Simulation summary

the reaction CHCCHCHCC* + O* → CCCHCHCC* + OH* on Rh(100) | RPBE//rev-vdW-DF2 | activation barrier from the separately adsorbed reactants: 1.29 eV
the reaction Ru(EtCp)2* + O* → Ru(EtCp)* + cyclo[C(CH2CH3)(O)CHCHCHCH]* on Ru(10-15) precovered with 5.9 O per nm², 1.69 nm² cell | r2SCAN+rVV10//rev-vdW-DF2 (remark: the same calculation in rev-vdW-DF2 missed its lab check on clean surfaces' barriers; the layer rearranges into a higher form than its reference, and a lower one may exist; an adsorbate's ring lies on the surface, and has nearly left its metal; an adsorbed state may be short-lived; the search may have missed a lower arrangement of the layer; only an estimate, as no saddle converged) | activation barrier from the separately adsorbed reactants: 2.42 eV
the reaction TiCpCl3* + Si* → TiCpCl2* + SiCl* on Si-terminated C54-TiSi2(111) precovered with 8.8 Si per nm², 1.82 nm² cell | r2SCAN+rVV10//rev-vdW-DF2 (remark: the same calculation in rev-vdW-DF2 missed its lab check on clean surfaces' barriers; the saddle has no imaginary mode on a rigid slab; the surface itself rearranges; the search may have missed a lower arrangement of the layer) | activation barrier from the separately adsorbed reactants: 1.26 eV
Ir(CH2CHCH2)(CO)3* + H* → Ir(CO)3* + CH3CHCH2* on Ir(100) | RPBE//rev-vdW-DF2 (remark: only an estimate, as no saddle converged) | activation barrier from the separately adsorbed reactants: 0.79 eV
surface step Al(N(CH3)2)* + H* → Al* + HN(CH3)2* on the Al-terminated Ni2Al3(10-11) surface | rev-vdW-DF2 (remark: this method missed its lab check; the saddle is only one stage's, and another may be higher; DFT didn't follow the whole path) | activation barrier from the separately adsorbed reactants: 1.59 eV
acac(ads) + HCOOH(ads) → Hacac(ads) + HCOO(ads) on Pt(111), Hacac: acetylacetone (enol), acac: acetylacetonate | r2SCAN+rVV10//rev-vdW-DF2 (remark: the same calculation in rev-vdW-DF2 missed its lab check) | activation barrier from the separately adsorbed reactants: 0.06 eV
the reaction AlH(CH3)2I* + Cu* → Al(CH3)2I* + CuH* on Al/Cu-terminated η2-CuAl(001) (axes b < c < a) | r2SCAN+rVV10//rev-vdW-DF2 (remark: the same calculation in rev-vdW-DF2 missed its lab check; the saddle is only one stage's, and another may be higher; the barrier may be too low, as DFT didn't follow the whole path; DFT didn't follow the whole path; the top lies below the separated reactants or products) | activation barrier from the separately adsorbed reactants: -0.06 eV
reaction Mo(N(CH3)2)2* + H* → Mo(N(CH3)2)* + HN(CH3)2* on Mo/Si-terminated tetragonal MoSi2(110) | RPBE//rev-vdW-DF2 (remark: the saddle is only one stage's, and another may be higher; DFT didn't follow the whole path) | activation barrier from the separately adsorbed reactants: 1.07 eV
reaction ZrCpCl3* + H* → ZrCl3* + CpH* on Al-terminated D023-ZrAl3(110) | r2SCAN+rVV10//rev-vdW-DF2 (remark: the same calculation in rev-vdW-DF2 missed its lab check; only an estimate, as no saddle converged) | activation barrier from the separately adsorbed reactants: 2.09 eV
the reaction NiCl2* + H* → NiCl* + HCl* on Ni-terminated δ-Ni2Si(100) (axes b < a < c) precovered with 11.5 H per nm², 1.05 nm² cell | rev-vdW-DF2 (remark: this method missed its lab check on clean surfaces' barriers; the layer rearranges into a higher form than its reference, and a lower one may exist; the path's real top is probably higher; only an estimate, as no saddle converged) | activation barrier from the separately adsorbed reactants: 0.44 eV | energy of the transition state less that on the clean surface, both relative to the gas: 0.89 eV
the reaction Cu(hfac)* + H* → Cu* + Hhfac* on Al/Cu-terminated θ-CuAl2(101), Hhfac: hexafluoroacetylacetone (enol), hfac: hexafluoroacetylacetonate | optB88-vdW//rev-vdW-DF2 (remark: the same calculation in rev-vdW-DF2 missed its lab check; the saddle is only one stage's, and another may be higher; a lower path, on which other bonds change too, may exist; the barrier may be far too high, as the path may not begin at the reactant's lowest pose; DFT didn't follow the whole path) | activation barrier from the separately adsorbed reactants: 2.11 eV
surface reaction NH3_ads + Br_ads → NH2_ads + HBr_ads on Si-terminated Mo5Si3(110) | r2SCAN+rVV10//rev-vdW-DF2 (remark: the same calculation in rev-vdW-DF2 missed its lab check) | activation barrier from the separately adsorbed reactants: 1.73 eV
reaction Mo(PhEt)2* + O* → Mo(PhEt)* + cyclo[C(CH2CH3)(O)CHCHCHCHCH]* on Mo(321) precovered with 7.8 O per nm², 1.67 nm² cell, PhEt: ethylbenzene | optB88-vdW//rev-vdW-DF2 (remark: the same calculation in rev-vdW-DF2 missed its lab check on clean surfaces' barriers; a pose with a barely broken bond is lower; an adsorbate's ring lies on the surface, and has nearly left its metal; an adsorbed state may be short-lived; the layer rearranges into a higher form than its reference, and a lower one may exist; the barrier may be far too high, as the path may not begin at the reactant's lowest pose; the path may rise further; the barrier may be too low, as DFT didn't follow the whole path; a lower path may have been missed; only an estimate, as no saddle converged) | activation barrier from the separately adsorbed reactants: 4.11 eV
*Hf(NH)Cl2 + *H → *Hf(NH)Cl + *HCl on the mixed Hf/N-terminated HfN(100) surface | r2SCAN+rVV10//rev-vdW-DF2 (remark: the same calculation in rev-vdW-DF2 missed its lab check; the path's real top is probably higher; a lower minimum lies just before the saddle; only an estimate, as no saddle converged; a reactant or product has no intact minimum) | activation barrier from the separately adsorbed reactants: 3.29 eV
reaction Co(tmeda)Cl2* + O* → Co(CH3N(CH3)CH2CHN(CH3)CH3)Cl2* + OH* on Co(0001), tmeda: tetramethylethylenediamine | RPBE//rev-vdW-DF2 (remark: a bond is so stretched that an adsorbate may be little more than its pieces; the barrier may be far too high, as the path may not begin at the reactant's lowest pose; further bonds break past the saddle) | activation barrier from the separately adsorbed reactants: 2.50 eV
reaction Ni(EtCp)2* + H* → Ni(EtCp)* + EtCpH* on Al-terminated NiAl(100), EtCpH: 1-ethylcyclopentadiene | optB88-vdW//rev-vdW-DF2 (remark: the same calculation in rev-vdW-DF2 missed its lab check; the path may rise further; only an estimate, as no saddle converged) | activation barrier from the separately adsorbed reactants: 1.23 eV
reaction RuCp2* + H* → Ru(Cp)* + CpH* on Al-terminated RuAl(100) precovered with 16.1 H per nm², 1.61 nm² cell | rev-vdW-DF2 (remark: this method missed its lab check on clean surfaces' barriers; the layer rearranges into a higher form than its reference, and a lower one may exist; DFT didn't follow the whole path) | activation barrier from the separately adsorbed reactants: 1.58 eV
formation of SiH3SiH2SiH2* and HI* from Si3H8* and I* on the silicon-terminated HfSi(210) surface (indexed with b < c < a) | rev-vdW-DF2 (remark: this method missed its lab check; an adsorbate has partly split) | activation barrier from the separately adsorbed reactants: 1.17 eV
surface reaction NH3* + F* → NH2* + HF* on NiSi(010) (setting b < a < c) with a mixed Ni/Si surface termination | RPBE//rev-vdW-DF2 | activation barrier from the separately adsorbed reactants: 1.45 eV
surface reaction TiBr4* + H* ⟶ TiBr3* + HBr* over Al-terminated Al3Ti(110) with 17.1 nm⁻² of preadsorbed H, 1.4 nm² cell | RPBE//rev-vdW-DF2 (remark: the barrier may be too high, as the path starts above the reactants' lowest state; the layer rearranges into a higher form than its reference, and a lower one may exist; the search may have missed a lower arrangement of the layer) | activation barrier from the separately adsorbed reactants: 2.73 eV
the reaction ZrCpCl3* + SiI3* → ZrCpCl2* + SiClI3* on Si-terminated ZrSi2(021) (axes c < a < b) | RPBE//rev-vdW-DF2 (remark: the saddle has no imaginary mode on a rigid slab; close to its periodic image, so may depend on the cell's size; a lower path, on which other bonds change too, may exist) | activation barrier from the separately adsorbed reactants: 1.30 eV
the reaction Ta((CH3)3CN)(N(CH3)2)N* + H* → Ta((CH3)3CN)N* + HN(CH3)2* on N-terminated ε-TaN(10-11) | optB88-vdW//rev-vdW-DF2 (remark: the same calculation in rev-vdW-DF2 missed its lab check; the saddle is only one stage's, and another may be higher; DFT didn't follow the whole path) | activation barrier from the separately adsorbed reactants: 2.37 eV
reaction Co(tmeda)(CH3)Cl* + H* → Co(tmeda)Cl* + CH4* on Al/Co-terminated CoAl(110), tmeda: tetramethylethylenediamine | rev-vdW-DF2 (remark: this method missed its lab check; the path's real top is probably higher; only an estimate, as no saddle converged; further bonds break past the saddle) | activation barrier from the separately adsorbed reactants: 1.11 eV